| Formula | Space group | System | Functional | Remark | Result |
|---|---|---|---|---|---|
| Se6Ti2Zr | P-3m1 | under uniaxial strain of -1.2% in the [1-100] direction | r²SCAN+D3(BJ) | without LO-TO splitting | highest zone-center phonon 303 cm-1 |
| As3N4O4Sb | P1 | - | r2SCAN meta-GGA | - | highest zone-centre vibration of the computed cell 990.5 cm⁻¹; energy of mixing from SbNO and AsNO in the Cc structure 1.391 meV/atom |
| Cl4Cs2F2Ge | I4/mmm | +1% (001) biaxial strain | HSE06 hybrid DFT | - | computed smallest direct gap 4.627 eV |
| AlCuRh2 | P4/mmm | - | r²SCAN+SOC | - | density of states within about 0.2 eV of the Fermi level 0.957 states/eV per atom; mean Fermi velocity 2.884 10⁵ m/s |